DFT results

Crystal  Space group  Case  Functional  Result
MgCr2O7  C2  element: Li  r2SCAN+U  average Li binding energy at interstitial sites 3.29 eV per atom; average Li intercalation voltage 3.29 V; volumetric strain ΔV/V0 due to filling with Li -1.7 %; energy above competing phases after full Li insertion 92 meV/atom
CaMn(BO3)2  R-3, #148  element: Li  r2SCAN+U  mean binding energy of Li in the voids 2.86 eV per atom; mean voltage on filling with Li 2.86 V; swelling on filling with Li 13.4 %; energy above rivals once filled with Li 37 meV per atom; mean voltage of filling it with Li 2.86 V
strontium metaniobate  Amm2, #38  element: Li  DFT-r2SCAN  average Li binding energy at interstitial sites 1.56 eV per atom; average Li intercalation voltage 1.56 V; volumetric strain ΔV/V0 due to filling with Li 3.1 %; energy above competing phases after full Li insertion 46 meV/atom; strain ε_max after filling with Li 1.7 %
SrNiTeO6  R3, #146  element: Li  r2SCAN+U  mean binding energy of Li in the voids 4.07 eV per atom; mean voltage on filling with Li 4.07 V; swelling on filling with Li 4.7 %; energy above rivals once filled with Li 12 meV per atom; mean voltage of filling it with Li 4.07 V
CaCoMnO5  P-1, #2  element: Li  r2SCAN+U  average Li binding energy at interstitial sites 3.57 eV per atom; average Li intercalation voltage 3.57 V; volumetric strain ΔV/V0 due to filling with Li 2.5 %; inserted Li per f.u. 0.5; energy above competing phases after full Li insertion 27 meV/atom
CrTiO4  Pmn21  element: Li  r2SCAN+U  average Li binding energy at interstitial sites 3.91 eV per atom; average Li intercalation voltage 3.91 V; volumetric strain ΔV/V0 due to filling with Li 4.1 %; inserted Li per f.u. 0.5; energy above competing phases after full Li insertion 50 meV/atom
cupric chromate  Cmcm, #63  element: Li  r2SCAN+U  average Li binding energy at interstitial sites 3.58 eV per atom; average Li intercalation voltage 3.58 V; volumetric strain ΔV/V0 due to filling with Li 5.6 %; inserted Li per f.u. 0.5; energy above competing phases after full Li insertion 25 meV/atom
Cr8O21  P1, #1  element: Li  r2SCAN+U  mean binding energy of Li in the voids 4.17 eV per atom; mean voltage on filling with Li 4.17 V; swelling on filling with Li 2.2 %; energy above rivals once filled with Li 73 meV per atom; mean voltage of filling it with Li 4.17 V